First-principles data

We ran r²SCAN on Ba-doped antipolar orthorhombic Pbca HfO2 with 3.12% Ba on the cation sites and 1.56% charge-compensating O vacancies on the O sites (εxx = εyy = -3% referred to the polar phase's (111) plane, this phase's own lowest-energy orientation, one SQS realization, Hf31BaO63) (remark: not checked against measurements) and found that its total energy relative to the ferroelectric orthorhombic (Pca2_1) film is -36.6 meV per formula unit.

When polar orthorhombic (Pca21) HfO2 with Ti on 6.25% of the cation sites ((001) film at -1% biaxial strain, one quasi-random Hf30Ti2O64 cell, uniform polarization reversal through the tetragonal structure) is calculated with r2SCAN+rVV10, the VTS per cation is 32.42 Å³ and the theoretical band gap (at the transition state) is 3.50 eV.

We ran harmonic transition-state theory on RPBE//rev-vdW-DF2 on the reaction SiC* → C* + Si* on Si-terminated Mo3Si(110) and found that its log10(k1/s⁻¹), forward step, T = 200 °C is 4.0, its log10(k1/s⁻¹), forward step, T = 300 °C is 5.5, its log10(k1/s⁻¹), forward step, T = 400 °C is 6.6 and its log10 kb (s⁻¹ per site, unit coverages) at 300 °C is 8.8.

When a surface O atom (bonded to H and Ga, and to Ta of the adsorbate; 0.3 Å below the adsorbate-free surface's top heavy atom) beside the adsorbed product of the step O-TaCl4* + H2O → O-TaCl3(OH)* + HCl (earlier: TaCl5 binds at O-H and loses Cl as HCl) on amorphous InGaZnO4 with 6.9 OH groups/nm² (adsorbed at a surface density of 0.86 × 10¹⁴ per cm²) is calculated with r2SCAN ΔSCF on r2SCAN+rVV10 geometries (remark: its lab check passed, but had no case like this; one small patch, and a learned potential made the glass; the surface is metastable, as it has a lower form; the product may have lower forms), the O 1s core-level binding energy (CLBE, from the surface's pre-adsorption vacuum level, aligned to one measured peak) is 537.66 eV, the ΔBE(O 1s) vs. the substrate peak is 3.11 eV, the initial-state component of the O 1s binding energy shift with respect to the substrate line is 1.86 eV and the O 1s final-state shift vs. the substrate line is 1.25 eV.

When an O atom (bonded to 4 In; 2.99 Å from the defect) at an O vacancy holding one H (charge +1; as H on metal; the missing O was bonded to 4 In; nearest metals In at 2.1 Å, In at 2.1 Å, In at 2.4 Å, In at 2.5 Å and In at 3.6 Å) in amorphous In-Zn oxide (In:Zn = 1:1) is calculated with LAK on r2SCAN geometries (remark: such values missed their lab check; a learned potential made the glass; the sign means little, as η is near 1), the ¹⁷O C_Q is -0.81 MHz.

We ran PBEsol on r2SCAN+rVV10 geometries on Al_Hf at the 180° domain wall on (110) in polar orthorhombic Hf0.5Zr0.5O2 (space group Pca2_1) (with the tetragonal pattern reversed and the polar layers in register, cations ordered in planes that alternate along c, charge -1, defect at (0, 0, 0) of the non-polar parent's cell, one defect per 74 Å² of wall) (remark: not checked against measurements; uncorrected for its images' field, which can attract the wall) and found that its binding energy of the defect to the domain wall, positive for attraction is 0.064 eV and its abs(ΔE) between the two domains is 0.000 eV.

When the aqueous [Ga(C3H4N2)(H2O)5]³⁺ ion (octahedral, singlet, ligand bound by 1 ring N, protonated at ring N; ligand, in any protonation state: imidazole) is calculated with ωB97M-V/SMD//B3LYP-D4 with no outer waters, the HOMO level is -9.725 eV, the lowest unoccupied molecular orbital (LUMO) energy (state may be diffuse) is 0.160 eV, the solvation free energy (continuum model) is -1809.1 kJ mol⁻¹ and the total dipole moment (COM origin) is 10.08 D.

We ran HSE06 (partly with r2SCAN force constants) + T-matrix and Boltzmann transport on a chromium substitutional on gallium in cubic gallium(III) arsenide (charge state -1, 4 unpaired electrons, free-carrier scattering neglected, defect concentration 1 × 10²⁰ cm⁻³) (remark: the same calculation in r2SCAN missed its lab check on dopants that give free carriers; the defect's scattering is probably a little low; leaves out scattering by the defect's spin or reorientation; rough, as its electronic state depends on the k-points) and found that its lattice contribution to thermal conductivity at 300 K including boundary scattering with Lb = 20 nm is 5.71 W/(m·K), its lattice contribution to thermal conductivity at 300 K including boundary scattering with Lb = 100 nm is 10.2 W/(m·K) and its lattice contribution to thermal conductivity at 300 K including boundary scattering with Lb = 1000 nm is 14.2 W/(m·K).

When tetragonal (P42/nmc) Hf0.5Zr0.5O2 with Si on 6.25% of the cation sites (clamped to the polar phase's (001) plane at -3% biaxial strain, in its own lowest orientation, one quasi-random Hf15Zr15Si2O64 cell) is calculated with r2SCAN+rVV10 (remark: the tetragonal cell is distorted, and is tetragonal only on average), the average Bader charge of Si is 3.32 e, the average Bader charge of Hf is 2.73 e, the average Bader charge of Zr is 2.69 e and the average Bader charge of O is -1.37 e.

We ran r2SCAN + harmonic transition-state theory on O vacancy near the amorphous Al2O3/amorphous InGaZnO4 interface (0.2 Å into the amorphous InGaZnO4 from interface 1, total charge +1, reaction: H in the O vacancy → the vacancy + H on a nearby anion) (remark: one path at one site in one model; the products have a lower arrangement; only H's modes are counted; no tunnelling; not checked against measurements) and found that its reverse H/D kinetic isotope effect at 125 °C is 5.0 and its reverse H/D kinetic isotope effect at 400 °C is 2.7.

When the vacancy–hydrogen complex (V(N)–H(i)) in wurtzite aluminium nitride (space group P63mc, #186) (charge -1, spin 1/2, about C1 symmetry, nucleus: N with 4 Al at 1.87 to 1.92 Å, 4.8 Å from the atom with the most spin) is calculated with HSE, the isotropic ¹⁴N hfcc is 23.1 MHz, the nitrogen-14 anisotropic hyperfine parameter (A∥ − a)/2 is 1.95 MHz, the ¹⁴N nuclear quadrupole coupling constant is -0.14 MHz, the asymmetry of the EFG tensor is 0.76, the integrated spin magnetization in the atom's Voronoi volume is 0.048 electrons and the atomic s spin population ρs (PAW sphere) is 0.008 electrons.

We ran ωB97M(2)//PBE0-D3(BJ) on the gas-phase reaction Hf(OtBu)4 + H2O → Hf(OH)(OtBu)3 + tBuOH (remark: not checked against measurements) and found that its molar enthalpy of reaction, Δ_rH_m, at 298 K is 18.3 kJ mol⁻¹.